Within DFT (PBE), SrGaGeH in No. 156 ((10-10) biaxial strain, ε = +1%) is found to have a calculated smallest direct gap of 0.313 eV.